Calculated properties

The (100) surface of NbCo3 [Pmmn] (8.2 Å film) was studied in r²SCAN, where its electronic density of states near the Fermi level (within about 0.2 eV) equals 0.778 states/eV per atom, its spin polarization near the Fermi level equals -36.58 % and its maximum local spin moment equals 1.457 μ_B. the Ag3RhZn4(110) surface [P4/mmm] (10.8-Å-thick slab) was studied in GGA-PBEsol (remark: doubtful), where its electronic density of states near the Fermi level (within about 0.2 eV) equals 0.338 states/eV per atom. AuSn [Pnma] was studied in TM, where its electronic density of states near the Fermi level (within about 0.2 eV) equals 0.455 states/eV per atom. Within HSE, the NbSn2(001) surface [I4/mmm] (4.6-Å-thick slab) is found to have an electronic density of states near the Fermi level (within about 0.2 eV) of 0.708 states/eV per atom.